Computed values

karrooite (MgTi2O5) (Cmcm) was studied in PBEsol, where its frequency of the lowest Γ-point optical mode (negative values denote imaginary frequencies) equals 115.5 1/cm, its isotropic average of the lattice thermal conductivity tensor at 300 K equals 8.710 W m⁻¹ K⁻¹ and its average lattice thermal conductivity of the isotopically pure crystal at 300 K equals 8.743 W m⁻¹ K⁻¹.

orthorhombic ordered RbKSe0.5S0.5 (Pmn21) (under biaxial strain of -1% in the (010) plane) was studied in r²SCAN, where its frequency of the lowest Γ-point optical mode (negative values denote imaginary frequencies) equals 49.19 1/cm, its orientationally averaged electronic relative permittivity εr,∞ equals 3.331 and its zero-frequency electronic refractive index (directional average) equals 1.825.

In4Ga3P3As4 (R3m) was studied in PBEsol, where its frequency of the lowest Γ-point optical mode (negative values denote imaginary frequencies) equals 29.11 1/cm.

Within r2SCAN+D3(BJ), trigonal BiSCl (P3m1) is found to have a frequency of the lowest Γ-point optical mode (negative values denote imaginary frequencies) of 98.59 1/cm, an isotropic average of the lattice thermal conductivity tensor at 300 K of 2.582 W m⁻¹ K⁻¹, a κph(300 K) perpendicular to the c axis of 3.394 W m⁻¹ K⁻¹, a c-axis component of the lattice thermal conductivity tensor at 300 K of 0.958 W m⁻¹ K⁻¹ and an average lattice thermal conductivity of the isotopically pure crystal at 300 K of 2.589 W m⁻¹ K⁻¹.

Within PET-OMat-S (machine-learned potential), rhombohedral MgGeO3 (R32) is found to have a frequency of the lowest Γ-point optical mode (negative values denote imaginary frequencies) of 197.0 1/cm, an isotropic average of the lattice thermal conductivity tensor at 300 K of 11.79 W m⁻¹ K⁻¹, a κph(300 K) perpendicular to the c axis of 10.75 W m⁻¹ K⁻¹, a c-axis component of the lattice thermal conductivity tensor at 300 K of 13.87 W m⁻¹ K⁻¹ and an average lattice thermal conductivity of the isotopically pure crystal at 300 K of 12.01 W m⁻¹ K⁻¹.

Within r²SCAN, orthorhombic ordered Na2LiP0.5Sb0.5 (Amm2) is found to have a frequency of the lowest Γ-point optical mode (negative values denote imaginary frequencies) of 74.14 1/cm.

Within PBEsol, WZrSi2 (P21/m) is found to have a frequency of the lowest Γ-point optical mode (negative values denote imaginary frequencies) of 116.6 1/cm, an e-ph coupling constant of 0.615 and a mean free path le of conduction electrons at 300 K of 5.165 nm.

GeP2 (Pa-3) (at 4 GPa) was studied in r²SCAN, where its frequency of the lowest Γ-point optical mode (negative values denote imaginary frequencies) equals 99.83 1/cm.

tetragonal Ag2NaAsSe4 (I-4) (cell parameters taken from Ag2CuAsSe4) was studied in r²SCAN, where its frequency of the lowest Γ-point optical mode (negative values denote imaginary frequencies) equals -46.68 1/cm.

SrCaNI (P-3m1) was studied in r²SCAN, where its frequency of the lowest Γ-point optical mode (negative values denote imaginary frequencies) equals 49.30 1/cm, its orientationally averaged electronic relative permittivity εr,∞ equals 5.105, its zero-frequency electronic refractive index (directional average) equals 2.260 and its optical birefringence (extraordinary minus ordinary) equals 0.009.

trigonal SiRu2O6 (P-31m) was studied in SevenNet-l3i5 (machine-learned potential), where its frequency of the lowest Γ-point optical mode (negative values denote imaginary frequencies) equals 156.5 1/cm.

Within MACE-MPA-0+D3(BJ) (machine-learned potential), triclinic K2TlBiI4Br2 (P1) is found to have a frequency of the lowest Γ-point optical mode (negative values denote imaginary frequencies) of 25.91 1/cm.